DFT results

* monoclinic BaCs2Si2SrTe6 (space group #5): r²SCAN energy of formation -1.14 eV per atom
* hexagonal As2MgTa (space group #194): r²SCAN density 7.79 g/cm³, energy above competing phases 107 meV/atom, cohesive energy 4.40 eV/atom, states at Fermi level 0.61 per eV per atom
* LiZnSnSbO6 (space group Pnn2): r2SCAN+rVV10 volume 11.1 Å³ per atom
* rhombohedral Ag3As2Cs7I6K2 (space group #166): HSE06 theoretical band gap 2.15 eV